Calculated properties

Compound; Space group; Functional; Remark; ω_max(Γ) [1/cm]
CdSiH6; R-3; PET-MAD-S 1.6 (machine-learned potential); without LO-TO splitting; 2076
Zr2CoGe (zirconium cobalt germanide); P21/m; PET-OMat-S (machine-learned potential); without LO-TO splitting; 233
C7H3F2N; P21/m; PET-OMAD-S+D3(BJ) (machine-learned potential); without LO-TO splitting; 3137
W4PdGaS8 (tungsten palladium gallium sulfide); F-43m; GFN1-xTB (tight binding); without LO-TO splitting; 589